DFT results

(110)-oriented Mo with a (2×1) superstructure of O in threefold hollows (one O per two surface Mo atoms), Mo(CO)6 adsorbed, 1.12 nm² cell by r²SCAN+rVV10 => shortest distance from the molecule's Mo to the surface's Mo 3.29 Å